Calculated properties

perovskite-structured BaZrO$_3$ with 1 vacancy on the Zr sublattice and 2 on the O sublattice per 8 f.u., lowest-energy configuration found, zero stress, space group Pm
functional: r²SCAN+rVV10
remark: not checked against measurements
effective number of neighbours coordinating zirconium: 5.6
greatest distance of any Zr atom from its ideal site: 0.17 Å
greatest distance of any O atom from its ideal site: 0.27 Å